Computed values

Sn2Hf5C4 [P-3m1, no. 164] / DFT-r2SCAN / formation energy -0.8 eV/atom
SnZn8Mg3Te12 [P1, no. 1] / HSEsol / theoretical SOC-corrected band gap 1.26 eV / ρ_calc 5.15 g cm⁻³ / decomposition energy (negative if stable) 59 meV per atom